r²SCAN+rVV10 gives an unsupported 6-cation-layer HfO₂ (100) slab cleaved from the monoclinic P21/c phase (with 1 × (3 O replaced by 2 N) on each face per 27 Å² cell) (remark: not checked against measurements) a mean bond length of nitrogen with 4 cation neighbours on the face of higher vacuum level E_vac of 2.13 angstrom, a mean Bader charge qB of nitrogen with 4 cation neighbours at the face where the vacuum level is higher of -1.70 e, a mean bond length of oxygen with 2 cation neighbours on the face of higher vacuum level E_vac of 2.02 angstrom, a mean Bader charge qB of oxygen with 2 cation neighbours at the face where the vacuum level is higher of -1.29 e, a mean bond length of oxygen with 4 cation neighbours on the face of higher vacuum level E_vac of 2.20 angstrom and a mean Bader charge qB of oxygen with 4 cation neighbours at the face where the vacuum level is higher of -1.37 e.